r2SCAN+rVV10 predicts that KSc$_2$F$_7$ (No. 12) has a cell volume per atom of 13.5 Å³ per atom.